DFT results

At the r²SCAN level, the (110) surface of Cu2GaBS4 in Pna21, #33 shows an ionization energy of 5.22 eV.

At the r²SCAN level, the (010) surface of Zn2HfTiN4 in Pmn21, #31 shows an ionization energy of 5.76 eV.

According to r²SCAN, the (100) surface of Na3Au5S4 in Ccce has an ionization energy of 4.40 eV.

At the r2SCAN+rVV10 level, the (0001) surface of Ba3Sr3Ag4Te14 in P-3, #147 shows an ionization energy of 5.25 eV.